First-principles data

1. amorphous SiO₂ with 4.1 OH groups/nm², surface O atom (bonded to Si, and to Si of the adsorbate; 0.3 Å below the adsorbate-free surface's top heavy atom; one of 2 alike) beside the adsorbed product of the step O-H* + O-SiF3* → (O)2SiF2* + HF (earlier: SiF4 binds at O-H and loses F as HF), coverage = 0.69/nm2: r2SCAN on r2SCAN+rVV10 geometries (remark: one small patch, and a learned potential made the glass; the surface is metastable, as it has a lower form; the product may have lower forms) net Bader charge of the oxygen atom in the ground state -1.60 e, final-state Bader charge of O, including the core-hole charge -0.88 e, range of initial-state O 1s core-level shifts among like atoms (max − min) 0.17 eV
2. amorphous InGaZnO4 (cooled at 270 K/ps), In atom (bonded to 6 O; 3.53 Å from the defect) (the lower in coupling of 2 such) at an O vacancy with one H 2.7 Å away (charge -1; as H on metal; the missing O was bonded to 1 In, 1 Ga and 1 Zn; the metals nearest to the vacant site are In at 1.3 Å, Ga at 1.6 Å, Zn at 2.7 Å, In at 3.1 Å and Ga at 3.4 Å): r2SCAN (remark: such values missed their lab check, which had only other elements; a learned potential made the glass; metals trap two of the electrons, and in HSE06 such forms are almost never as stable as charge +1) ¹¹⁵In nuclear quadrupole coupling constant (C_Q) -227 MHz, quadrupolar asymmetry parameter η_Q 0.59